Pt<sub>3</sub>Pb<sub>2</sub>O<sub>8</sub> [R-3m] by DFT (r2SCAN) → theoretical E<sub>gap</sub> 0.75 eV